At the DFT (LDA) level, Mg5CdGa2 [Amm2] shows a N(E) within ~0.4 eV of EF of 0.331 states/eV per atom.
At the DFT (r2SCAN) level, a Fe dopant on a Ni site (Fe_Ni) (site 1 of 2) in Ni3AgAl4 intermetallic [P4/mmm, No. 123] (1 of 12 replaced) shows a N(E) within ~0.4 eV of EF of 0.341 states/eV per atom, a spin polarisation in the vicinity of the Fermi level of 1.44 %, a total spin magnetic moment of the cell of 1.675 μ_B and a max. atomic spin moment ms of 1.583 μ_B.
At the r2SCAN+D3(BJ) level, Ag substituting for In in MgAuIn [F-43m] (1 in 16) shows a N(E) within ~0.4 eV of EF of 0.399 states/eV per atom.
At the vdW-DF2 level, Hf3Zr5C4S2O2 [Pm, No. 6] shows a N(E) within ~0.4 eV of EF of 0.293 states/eV per atom.
According to TM, a neutral Ga-on-Ge antisite in Pt6GaGe [I-42m] (32-atom cell) has a N(E) within ~0.4 eV of EF of 0.503 states/eV per atom.
At the DFT (r2SCAN) level, a neutral Zr vacancy (13-fold site) in Hf5Zr3N2 [C2/c] (40-atom cell) shows a N(E) within ~0.4 eV of EF of 0.836 states/eV per atom.
At the hybrid DFT (HSE06) level, a neutral In vacancy in PdIn2 [I4/mcm] (24-atom cell) shows a N(E) within ~0.4 eV of EF of 0.330 states/eV per atom.
According to DFT (LDA), a Pt dopant on a Ru site (Pt_Ru) in TaRuRh2 intermetallic [P4/mmm, No. 123] (1 of 8 replaced) has a N(E) within ~0.4 eV of EF of 0.744 states/eV per atom.
At the AM05 level, platinum aluminum silicide (Pt6Al8Si) [R-3, No. 148] shows a N(E) within ~0.4 eV of EF of 0.183 states/eV per atom.
According to optB88-vdW, neutral Ga on the Pt site (Ga_Pt) in BaPtGa3 intermetallic [I4mm, No. 107] (supercell of 25 atoms) has a N(E) within ~0.4 eV of EF of 0.474 states/eV per atom.
According to HSE12s, a Se dopant on a Te site (Se_Te) in Sc2SbTe [P4/mmm, No. 123] (1 of 8 replaced) has a N(E) within ~0.4 eV of EF of 0.370 states/eV per atom.
At the DFT-PBEsol level, a neutral vacancy on the Zr sublattice (V_Zr) in zirconium palladium antimonide (ZrPd2Sb) [P6_3/mmc, No. 194] (supercell of 32 atoms) shows a N(E) within ~0.4 eV of EF of 0.579 states/eV per atom.